Simulation summary

Au2TaTi2N2(0001) (P63/mmc) by r2SCAN meta-GGA => surface energy 1.00 J/m²
Fe3Pt (Pm-3n), (111) surface by r2SCAN+rVV10 => surface energy 2.66 J/m²
Sn3Au2PtNa3(10-10) (P-62m) by r2SCAN meta-GGA => surface energy 0.58 J/m²
Ga7InO12(110) (P-1) by r2SCAN meta-GGA => surface energy 0.61 J/m²
Au7Hf2Y(112) (P4/mmm) by r2SCAN meta-GGA => surface energy 1.29 J/m²
Sn3Mg3Sb2I12(01-17) (P3m1) by r2SCAN+rVV10 (remark: may be polar) => surface energy 0.26 J/m²
TlScO4H2(010) (Pm) by r2SCAN+rVV10 => surface energy 1.09 J/m²
CuGa2O2(AsO4) (C2/c), (110) surface by r2SCAN meta-GGA => surface energy 0.71 J/m²
Cu4S3(0001) (R-3m) by r2SCAN meta-GGA => surface energy 0.29 J/m²
strontium monogermanide(101) (P212121) by r2SCAN meta-GGA => surface energy 0.61 J/m²
PtScAs(110) (F-43m) by r2SCAN meta-GGA => surface energy 1.43 J/m²
strontium scandate(100) (Fd-3m) by GGA-PBEsol => surface energy 0.82 J/m²
Pt2Ir3Nb3(103) (P42/n) by r2SCAN meta-GGA => surface energy 2.60 J/m²
ZnAl3 (Pm-3m), (221) surface by r2SCAN meta-GGA => surface energy 0.91 J/m²
Ga3CuIr2(100) (C2) by r2SCAN meta-GGA => surface energy 1.41 J/m²
BeW4B4(101) (Cmcm) by GGA-PBEsol => surface energy 2.73 J/m²